DFT results

Sn1 Sr2 Zn2 (space group C2/m) | DFT-r2SCAN | interband ε2 (3 eV): 12 | interband ε2 (5 eV): 4.0